First-principles data

Sc2Rh4PbAl in #123
functional: hybrid DFT (HSE06)
average DOS within approximately ±0.2 eV of the Fermi level: 0.247 states/eV per atom

YSi2 in #225
functional: r²SCAN+SOC
average DOS within approximately ±0.2 eV of the Fermi level: 0.527 states/eV per atom
mean Fermi velocity ⟨v_F⟩: 7.794 10⁵ m/s
ΔE relative to I41/amd: 797.9 meV atom⁻¹